According to r2SCAN+rVV10, the reaction NH3(g) → N(surface) + 3/2 H2(g) on N/Ru(10-10) with 6.5 N atoms nm⁻² adsorbed on the originally clean surface (0.92 nm² cell) (remark: this method missed its lab check; r2SCAN+rVV10's magnetism here may be an artefact) has a coverage-averaged reaction energy, 0 → this coverage of 0.27 eV.
According to RPBE//r2SCAN+rVV10, the reaction H2O(g) → O(surface) + H2(g) on O/Rh(111) with 1.3 O atoms nm⁻² adsorbed on the originally clean surface (0.75 nm² cell) (remark: r2SCAN+rVV10 missed its lab check; its electronic state is in doubt; r2SCAN+rVV10's magnetism here may be an artefact) has a coverage-averaged reaction energy, 0 → this coverage of 0.62 eV.
At the HSE06//r2SCAN+rVV10 level, the reaction OH(surface) + 1/2 Br2(g) → Br(surface) + 1/2 O2(g) + 1/2 H2(g) on tetragonal SrTiO3(001), SrO-ended, hydroxylated and restructured, bearing OH bridged between two Sr as well as lattice OH, with 5.0 OH nm⁻² replaced by Br (1.21 nm² cell) (remark: not checked against measurements; a rebuilt layer, which a real surface needn't reach) shows a coverage-averaged reaction energy, 0 → this coverage of 1.21 eV.
According to r2SCAN+rVV10, the reaction S(g) → S(surface) on initially bare 4H-SiC(11-20) after adsorption of 3.7 S per nm² (1.07 nm² cell) (remark: this method missed its lab check on metals) has a coverage-averaged reaction energy, 0 → this coverage of -4.78 eV.
At the rev-vdW-DF2//r2SCAN+rVV10 level, the reaction 1/2 S2(g) → S(surface) on TiSi2(C54)(001), rearranged from the bare surface, at 5.1 adsorbed S per nm² (1.57 nm² cell) (remark: not checked against measurements; a rebuilt layer, which a real surface needn't reach) shows a coverage-averaged reaction energy, 0 → this coverage of -2.72 eV and an average ΔE of reaction over the coverage range from 3.8 per nm² to the present coverage of -2.64 eV.
According to rev-vdW-DF2//r2SCAN+rVV10, the reaction N(surface) + 3 HBr(g) → 3 Br(surface) + NH3(g) on initially bare β-Si3N4(10-10), after replacing 4.5 N per nm² by 3 Br each (1.32 nm² cell) (remark: not checked against measurements; a rebuilt layer, which a real surface needn't reach) has a coverage-averaged reaction energy, 0 → this coverage of -3.49 eV and an average ΔE of reaction over the coverage range from 3.0 per nm² to the present coverage of -3.26 eV.
According to HSE06//r2SCAN+rVV10, the reaction O(surface) + Br2(g) → 2 Br(surface) + 1/2 O2(g) on initially bare monoclinic WO3(001), after replacing 5.5 O per nm² by 2 Br each (1.08 nm² cell) (remark: not checked against measurements; a rebuilt layer, which a real surface needn't reach) has a coverage-averaged reaction energy, 0 → this coverage of 1.63 eV.
At the RPBE//r2SCAN+rVV10 level, the reaction O(surface) + 2 HCl(g) → 2 Cl(surface) + H2O(g) on siloxane-bridged (0001) surface of α-quartz SiO2, initially bare, after substitution of 2 Cl for each of 2.8 O atoms per nm² (1.44 nm² cell) (remark: not checked against measurements; a rebuilt layer, which a real surface needn't reach) shows a coverage-averaged reaction energy, 0 → this coverage of -0.33 eV and an average ΔE of reaction over the coverage range from 1.4 per nm² to the present coverage of -0.48 eV.
According to RPBE//r2SCAN+rVV10, the reaction N(surface) + 3/2 F2(g) → 3 F(surface) + 1/2 N2(g) on initially clean (10-10) surface of GaN after 3.0 N per nm² have each been replaced by 3 F (0.99 nm² cell) (remark: not checked against measurements) has a coverage-averaged reaction energy, 0 → this coverage of -10.27 eV.
According to HSE06//r2SCAN+rVV10, the reaction H(surface) + HF(g) → F(surface) + H2(g) on diamond(100)-(2×1), with one H on each dimer atom, after replacing 15.8 H per nm² by F (1.01 nm² cell) (remark: r2SCAN+rVV10 missed its lab check on metals) has a coverage-averaged reaction energy, 0 → this coverage of 1.23 eV and an average ΔE of reaction over the coverage range from 11.9 per nm² to the present coverage of 1.59 eV.
At the HSE06//r2SCAN+rVV10 level, the reaction H(surface) + 1/2 Cl2(g) → Cl(surface) + 1/2 H2(g) on germanium (100)-(2×1) with a single hydrogen on each dimer atom, after 1.6 H per nm² are replaced by chlorine (1.28 nm² cell) (remark: r2SCAN+rVV10 missed its lab check on metals) shows a coverage-averaged reaction energy, 0 → this coverage of -1.50 eV.
According to HSE06//r2SCAN+rVV10, the reaction HF(g) → HF(surface, split or whole) on OH-terminated a-HfO2 (6.7 OH/nm² before exposure) after taking up 1.7 HF/nm² (1.20 nm² cell) (remark: not checked against measurements; a rebuilt layer, which a real surface needn't reach; one patch of a glass that a learned potential made) has an average ΔE of reaction over the coverage range from 0.8 per nm² to the present coverage of -1.72 eV.
According to r2SCAN+rVV10, the reaction H2S(g) → S(surface) + H2(g) on S-covered ZrN(100) at a coverage of 7.2 S atoms/nm², starting from the clean surface (0.84 nm² cell) (remark: not checked against measurements; a rebuilt layer, which a real surface needn't reach; the slab may be too thin) has a coverage-averaged reaction energy, 0 → this coverage of -1.79 eV.
According to RPBE//r2SCAN+rVV10, the reaction 1/2 N2(g) → N(surface) on N-covered NiAl(110) at a coverage of 4.3 N atoms/nm², starting from the clean surface (0.92 nm² cell) (remark: r2SCAN+rVV10 missed its lab check; a rebuilt layer, which a real surface needn't reach) has a coverage-averaged reaction energy, 0 → this coverage of 0.22 eV and an average ΔE of reaction over the coverage range from 1.1 per nm² to the present coverage of 0.23 eV.
According to HSE06//r2SCAN+rVV10, the reaction 1/2 H2(g) → H(surface) on Si(110), each top Si atom capped by one H, after adsorption of 9.6 H nm⁻² (1.25 nm² cell) (remark: r2SCAN+rVV10 missed its lab check on metals; a rebuilt layer, which a real surface needn't reach) has a coverage-averaged reaction energy, 0 → this coverage of 0.03 eV and an average ΔE of reaction over the coverage range from 6.4 per nm² to the present coverage of 0.01 eV.
At the HSE06//r2SCAN+rVV10 level, the reaction O(surface) + 2 HBr(g) → 2 Br(surface) + H2O(g) on initially bare amorphous Al2O3, after replacing 0.9 O per nm² by 2 Br each (1.11 nm² cell) (remark: not checked against measurements; a rebuilt layer, which a real surface needn't reach; one patch of a glass that a learned potential made) shows a coverage-averaged reaction energy, 0 → this coverage of -1.88 eV.
At the rev-vdW-DF2//r2SCAN+rVV10 level, the reaction O(surface) + 2 HF(g) → 2 F(surface) + H2O(g) on reconstructed fluorinated wurtzite ZnO(10-10) surface bearing F, after replacement of 2.2 O atoms per nm² with 2 F each (1.34 nm² cell) (remark: not checked against measurements; a rebuilt layer, which a real surface needn't reach) shows a coverage-averaged reaction energy, 0 → this coverage of -0.70 eV.
According to RPBE//r2SCAN+rVV10, the reaction N(surface) + 3 HF(g) → 3 F(surface) + NH3(g) on AlN(0001) slab with F at three per four uppermost Al atoms, after 3.0 N per nm² were each swapped for 3 F (1.00 nm² cell) (remark: not checked against measurements; a rebuilt layer, which a real surface needn't reach; the polar slab has an unscreened field) has a coverage-averaged reaction energy, 0 → this coverage of -3.54 eV and an average ΔE of reaction over the coverage range from 2.0 per nm² to the present coverage of -3.55 eV.
At the HSE06//r2SCAN+rVV10 level, the reaction O(surface) + Cl2(g) → 2 Cl(surface) + 1/2 O2(g) on La2O3(0001) (hexagonal), starting from the bare surface, with 0.8 O per square nanometre exchanged for 2 Cl apiece (1.20 nm² cell) (remark: not checked against measurements) shows a coverage-averaged reaction energy, 0 → this coverage of -1.88 eV.
At the rev-vdW-DF2//r2SCAN+rVV10 level, the reaction HF(g) → F(surface) + 1/2 H2(g) on Ir(111), with a quarter layer of O in fcc hollows (2×2), after adsorbing 11.8 F per nm² (1.02 nm² cell) (remark: r2SCAN+rVV10 missed its lab check; a rebuilt layer, which a real surface needn't reach; r2SCAN+rVV10's magnetism here may be an artefact) shows a coverage-averaged reaction energy, 0 → this coverage of 0.58 eV.
At the rev-vdW-DF2//r2SCAN+rVV10 level, the reaction 1/2 F2(g) → F(surface) on F/Au(111) with 3.4 F atoms nm⁻² adsorbed on the originally clean surface (0.87 nm² cell) (remark: r2SCAN+rVV10 missed its lab check) shows a coverage-averaged reaction energy, 0 → this coverage of -1.69 eV and an average ΔE of reaction over the coverage range from 1.1 per nm² to the present coverage of -1.67 eV.
According to r2SCAN+rVV10, the reaction 1/2 F2(g) → F(surface) on F-covered HfN(100) at a coverage of 14.7 F atoms/nm², starting from the clean surface (0.81 nm² cell) (remark: not checked against measurements; a rebuilt layer, which a real surface needn't reach; r2SCAN+rVV10's magnetism here may be an artefact) has a coverage-averaged reaction energy, 0 → this coverage of -5.05 eV and an average ΔE of reaction over the coverage range from 9.8 per nm² to the present coverage of -4.59 eV.
At the r2SCAN+rVV10 level, the reaction H2O(g) → O(surface) + H2(g) on O/Ag(111) with 13.9 O atoms nm⁻² adsorbed on the originally clean surface (0.86 nm² cell) (remark: this method missed its lab check; a rebuilt layer, which a real surface needn't reach) shows a coverage-averaged reaction energy, 0 → this coverage of 1.94 eV.
According to HSE06//r2SCAN+rVV10, the reaction 1/2 O2(g) → O(surface) on Si0.5Ge0.5(100)-p(2×2) buckled dimers + 6.5 O/nm² (adsorbed on the bare surface) (1.23 nm² cell) (remark: r2SCAN+rVV10 missed its lab check on metals; a rebuilt layer, which a real surface needn't reach; one random arrangement of the alloy) has a coverage-averaged reaction energy, 0 → this coverage of -4.01 eV and an average ΔE of reaction over the coverage range from 3.3 per nm² to the present coverage of -4.20 eV.
At the rev-vdW-DF2//r2SCAN+rVV10 level, the reaction HCl(g) → HCl(surface, split or whole) on TiO2(001) (anatase, initially bare) after HCl adsorption to a surface coverage of 7.0 per square nanometer (1.28 nm² cell) (remark: not checked against measurements; a rebuilt layer, which a real surface needn't reach; the starting surface has a lower form) shows a coverage-averaged reaction energy, 0 → this coverage of -1.12 eV and an average ΔE of reaction over the coverage range from 5.5 per nm² to the present coverage of -0.37 eV.
According to r2SCAN+rVV10, the reaction 1/2 H2(g) → H(surface) on H/Nb(110) with 9.8 H atoms nm⁻² adsorbed on the originally clean surface (0.92 nm² cell) (remark: this method missed its lab check) has a coverage-averaged reaction energy, 0 → this coverage of -1.07 eV and an average ΔE of reaction over the coverage range from 6.5 per nm² to the present coverage of -1.02 eV.
According to rev-vdW-DF2//r2SCAN+rVV10, the reaction O(surface) + H2S(g) → S(surface) + H2O(g) on initially bare rutile GeO2(110), after replacing 5.6 O per nm² by S (1.07 nm² cell) (remark: not checked against measurements; a rebuilt layer, which a real surface needn't reach; sensitive to the slab's thickness) has a coverage-averaged reaction energy, 0 → this coverage of -0.03 eV and an average ΔE of reaction over the coverage range from 3.7 per nm² to the present coverage of -0.24 eV.
At the RPBE//r2SCAN+rVV10 level, the reaction HF(g) → HF(surface, split or whole) on fluorinated bixbyite Y2O3(111), with 3.1 bridging F per nm², after adsorbing 1.0 HF per nm² (1.94 nm² cell) (remark: not checked against measurements) shows a coverage-averaged reaction energy, 0 → this coverage of -1.72 eV and an average ΔE of reaction over the coverage range from 0.5 per nm² to the present coverage of -1.96 eV.
At the r2SCAN+rVV10 level, the reaction O(surface) + 2 HCl(g) → 2 Cl(surface) + H2O(g) on initially clean m-ZrO2(001) after O → 2 Cl exchange at 0.9 O/nm² (rearranged structure) (1.07 nm² cell) (remark: not checked against measurements) shows a coverage-averaged reaction energy, 0 → this coverage of -3.02 eV.
According to HSE06//r2SCAN+rVV10, the reaction O(surface) + 1/2 S2(g) → S(surface) + 1/2 O2(g) on initially bare α-MoO3(010), after replacing 5.4 O per nm² by S (1.29 nm² cell) (remark: not checked against measurements; the slab may be too thin) has a coverage-averaged reaction energy, 0 → this coverage of 1.62 eV.
According to r2SCAN+rVV10, the reaction H(g) → H(surface) on H-covered GaAs(110) at a coverage of 4.4 H atoms/nm², starting from the clean surface (1.35 nm² cell) (remark: this method missed its lab check on metals) has a coverage-averaged reaction energy, 0 → this coverage of -2.50 eV.
According to rev-vdW-DF2//r2SCAN+rVV10, the reaction OH(surface) + 1/2 Br2(g) → Br(surface) + 1/2 O2(g) + 1/2 H2(g) on hydroxylated MgO(111), with 13.1 bridging OH per nm², after replacing 3.3 OH per nm² by Br (0.92 nm² cell) (remark: not checked against measurements) has a coverage-averaged reaction energy, 0 → this coverage of 1.92 eV.